AgB2NaS4 (I422) by GGA-PBEsol → mean electron mass 0.25 m_e
Ca2LaNbO6 (Fm-3m) by optB88-vdW → mean electron mass 0.70 m_e
trigonal O2SY2, +2% biaxial strain in (11-20), no Poisson relaxation by GGA-PBE → mean electron mass 0.69 m_e
CsCu3S2 (P-3m1), uniaxial ε_[1-100] = -4.5%, ε_⊥ = 0 by GGA-PBE (remark: doubtful) → mean electron mass 0.47 m_e
CuLiS (P6_3/mmc), (0001) biaxial strain, ε = +3% by PBE+D3 → mean electron mass 0.19 m_e
BiClCuN (R3m) by WC (remark: doubtful: the gap is so narrow that the bands may be inverted) → mean electron mass 0.29 m_e
InBN2 (Cm) by GGA-PBE → mean electron mass 0.18 m_e
LiAuO (Cmme) by revPBE → mean electron mass 0.56 m_e
Br6CsGe2K (Pm), ε_[100] = -1%, uniaxial by rev-vdW-DF2 → mean electron mass 0.57 m_e
Al2BGaN4 (P3m1) by GGA-PBEsol → mean electron mass 0.31 m_e
Ge5Si3 (R3m), ε_[0001] = +0.75%, uniaxial by DFT-LDA → mean electron mass 0.18 m_e
SrIn2Se4 (Cccm) by GGA-PBEsol → mean electron mass 0.20 m_e
HfZnO3 (R32), +2.25% uniaxial strain along [0001] by PBE+U → mean electron mass 0.37 m_e
high tridymite (O2Si), ε_[11-20] = +2.4%, uniaxial by LAK → mean electron mass 0.60 m_e; vs measured: O2Si (amorphous): electron mass = 0.5 m_e (film, tunnelling effective mass, thermally grown thin oxide, Fowler-Nordheim tunnelling)
S3Se5Sn4 (Cm), (100) biaxial strain, ε = -1% by PBEsol+D3(BJ) (remark: doubtful) → mean electron mass 0.33 m_e
AlGaInO6Sc (Cm), (001) biaxial strain, ε = +2.4% by BLYP → mean electron mass 0.33 m_e
HfLaLiO6Ti (F-43m) by r²SCAN (remark: doubtful) → mean electron mass 0.67 m_e
Al2O6SnSr (I-42m) by GGA-PBEsol → mean electron mass 0.31 m_e
Al2AsB2N3 (Pmm2), pressurized to 6 GPa by mBJ → mean electron mass 0.35 m_e
S2Sn (Fd-3m), (001) biaxial strain, ε = +1.5% by GGA-PBE → mean electron mass 0.46 m_e
Ga4In4SSe7 (P3m1), pressurized to 2 GPa by PBE+D3(BJ) → mean electron mass 0.09 m_e
IIn, 2D sheet, uniaxially strained in-plane by +1%, normal to a shortest lattice vector by GLLB-SC → mean electron mass 0.25 m_e
GaBNP (P-6m2), +1% biaxial strain in the (0001) plane, other dimensions held by r2SCAN+rVV10 → mean electron mass 0.26 m_e
C2SiTi (R3m), ε_[0001] = -0.8%, uniaxial by GGA-PBEsol (remark: doubtful) → mean electron mass 0.76 m_e